Computed values

Ru(hfac)2(CO)2 adsorbed on Ru(0001) precovered with 3.8 NH per nm², 1.59 nm² cell, hfac: hexafluoroacetylacetonate
functional: rev-vdW-DF2
net Bader charge on the adsorbate: -1.90 e
work function change on adsorption: 0.63 eV
highest harmonic wavenumber of the adsorbate: 3162 cm-1

NH₃(ads) on Ir(211) with an initial EtCp coverage of 1.6 per nm², supercell area of 1.82 nm²
functional: rev-vdW-DF2
net Bader charge on the adsorbate: 0.19 e
work function change on adsorption: -0.33 eV
highest harmonic wavenumber of the adsorbate: 3447 cm-1